Calculated properties

At the DFT (r2SCAN) level, SnCd2GeP4 (I-4, #82) shows a minimum germanium–phosphorus bond distance d_min of 2.34 Å, a minimum tin–phosphorus bond distance d_min of 2.52 Å and a minimum cadmium–phosphorus bond distance d_min of 2.56 Å.
According to r2SCAN+rVV10, VPtTe5 (Cmcm, #63) has a minimum platinum–tellurium bond distance d_min of 2.67 Å and a minimum vanadium–tellurium bond distance d_min of 2.75 Å.
According to r2SCAN+rVV10, IrNiSr6 (C2/m, #12) has a minimum strontium–iridium bond distance d_min of 2.92 Å and a minimum strontium–nickel bond distance d_min of 2.96 Å.
According to DFT (r2SCAN), Sr3Ga2O6 (I4/mmm) has a minimum gallium–oxygen bond distance d_min of 1.87 Å and a minimum strontium–oxygen bond distance d_min of 2.46 Å.
According to r2SCAN+rVV10, CH2HgN5 (P2_1/c, #14) has a minimum nitrogen–hydrogen bond distance d_min of 1.02 Å, a smallest nitrogen–nitrogen separation d_min of 1.29 Å, a minimum carbon–nitrogen bond distance d_min of 1.34 Å and a minimum mercury–nitrogen bond distance d_min of 2.18 Å.
According to DFT (r2SCAN), Sc2N (R-3m, #166) has a minimum scandium–nitrogen bond distance d_min of 2.22 Å.
At the DFT (r2SCAN) level, rutile germanium(IV) oxide shows a minimum germanium–oxygen bond distance d_min of 1.88 Å.
At the DFT (r2SCAN) level, Cr2P (P-62m) shows a minimum chromium–phosphorus bond distance d_min of 2.36 Å.
According to r2SCAN+rVV10, Ag2ZrTe3 (P21/m) has a minimum zirconium–tellurium bond distance d_min of 2.74 Å and a minimum silver–tellurium bond distance d_min of 2.78 Å.
According to DFT (r2SCAN), V3Mn3Ag2O12 (C2/c, #15) has a minimum vanadium–oxygen bond distance d_min of 1.69 Å, a minimum manganese–oxygen bond distance d_min of 1.97 Å and a minimum silver–oxygen bond distance d_min of 2.42 Å.
At the r2SCAN+rVV10 level, Cd4Te3Se (R3m, #160) shows a minimum cadmium–selenium bond distance d_min of 2.64 Å and a minimum cadmium–tellurium bond distance d_min of 2.80 Å.
At the DFT (r2SCAN) level, AlGa7O12 (P-1, #2) shows a minimum gallium–oxygen bond distance d_min of 1.83 Å and a minimum aluminum–oxygen bond distance d_min of 1.87 Å.
According to r2SCAN+rVV10, Ba4Sr5Au2 (P2/m) has a minimum strontium–gold bond distance d_min of 3.16 Å, a minimum barium–gold bond distance d_min of 3.17 Å and a smallest strontium–strontium separation d_min of 4.31 Å.
According to r2SCAN+rVV10, IrBa2 (C2/m, #12) has a smallest iridium–iridium separation d_min of 2.57 Å and a minimum barium–iridium bond distance d_min of 3.00 Å.
According to r2SCAN+rVV10, RhGeS3 (P2_1/m, #11) has a minimum germanium–sulfur bond distance d_min of 2.30 Å and a minimum rhodium–sulfur bond distance d_min of 2.37 Å.
According to DFT (r2SCAN), ZnLaPO (P4/nmm, #129) has a minimum lanthanum–oxygen bond distance d_min of 2.37 Å and a minimum zinc–phosphorus bond distance d_min of 2.48 Å.